Calculated properties

Compound, Symmetry, Case, Functional, Remark, Result
Si, Fd-3m, "lanthanum interstitial at the 30° Shockley partial, Burgers vector 1/6⟨112⟩, line along ⟨110⟩, glide plane (111), core structure: glide set, with its core atoms paired along the line, one defect per 15.4 Å of line", DFT (r2SCAN), -, "distance between lanthanum and its closest atom in the bulk, charge +1 2.91 Å; Löwdin atomic charge on La in the bulk (q = +1) 0.60 e"
interstitial La in OSG (SiCOH) (a quarter of bridging linkages CH2), -, "in the +1 charge state, mean over the most stable site of each cell", DFT (r2SCAN), this method missed its lab check; the glass is a bond-switching model, shortest interatomic distance from La 2.11 Å
one extra La atom in 7% F fluorosilicate glass (SiOF), -, "in the +2 charge state, mean over the most stable site of each cell", DFT (r2SCAN), this method missed its lab check; the glass is a bond-switching model, shortest interatomic distance from La 2.41 Å
single interstitial La atom in a-Si2N2O, -, "in the +1 charge state, mean over the most stable site of each cell", DFT (r2SCAN), this method missed its lab check; a learned potential made the glass; the guest binds to a flaw of the glass in some cells, shortest interatomic distance from La 2.18 Å
extra lanthanum atom in organosilicate glass (SiCOH) with one methyl group per three Si, -, "in the +2 charge state, mean over the most stable site of each cell", DFT (r2SCAN), this method missed its lab check; the glass is a bond-switching model, shortest interatomic distance from La 2.26 Å
single La atom inserted into an amorphous SiCN:H network with 39 at.% H, -, "in the +1 charge state, mean over the most stable site of each cell", DFT (r2SCAN), this method missed its lab check; the glass is a bond-switching model, shortest interatomic distance from La 2.25 Å
extra La atom in PSG with P:Si = 1:8, -, "in the +3 charge state, mean over the most stable site of each cell", DFT (r2SCAN), this method missed its lab check; the glass is a bond-switching model, shortest interatomic distance from La 2.23 Å
single interstitial La atom in a-Al2O3, -, "in the +1 charge state, mean over the most stable site of each cell", DFT (r2SCAN), this method missed its lab check; a learned potential made the glass; charge or spin leaves the guest in some cells, shortest interatomic distance from La 2.28 Å